First-principles data

Formula; System; Method; Remark; Electronic energy change from the isolated reactants to the product complex [kJ mol⁻¹]
Si-N bond scission by aqueous H3PO4 in SiF3-N(SiH3)2 (a model cluster for Si3N4); no further explicit waters, etchant at 1 mol/L, associative path; ωB97M-V/SMD//B3LYP-D4; this method missed its lab check; -52.7
Si-Si bond cleavage in Si(SiH3)(OH)2-SiH3 (a cluster model of silicon) by OH⁻ in aqueous solution; 4 additional explicit water molecules, 1 M etchant, associative mechanism; ωB97M-V/SMD//B3LYP-D4; this method missed its lab check; -186.5
aqueous In-Sb scission with H3PO4 as the etching species (InCl2(H2O)-SbH2 cluster for InSb); 3 additional explicit water molecules, 1 M etchant, pathway in which the metal first binds the incoming group; ωB97M-V/SMD//B3LYP-D4; "this method missed its lab check; includes the metal's uptake of water; the metal may hold too few waters"; -37.3